ωB97X-D3(BJ) run on gaseous WF5(NiPr2)⁺, doublet, cation of: (diisopropylamido)pentafluorotungsten (remark: the ion is at best metastable) finished: highest Hirshfeld spin population on one F atom = 0.02, Hirshfeld spin population on the diisopropylamido ligand = 0.92